Formula; Case; Method; Remark; ¹¹⁵In quadrupolar coupling constant C_Q [MHz]
amorphous InGaZnO4 (cooled at 3 K/ps); "In atom (bonded to 6 O; 3.70 Å from the defect) at an O vacancy holding two H (charge +2; as one H on metal and a hydroxyl; the missing O was bonded to 2 In and 1 Ga; nearest metals Ga at 1.9 Å, In at 2.0 Å, In at 2.3 Å, Ga at 3.3 Å and Zn at 3.6 Å)"; HSE06 on r²SCAN geometries; "such values missed their lab check, which had only other elements; a learned potential made the glass; the sign means little, as η is near 1"; -251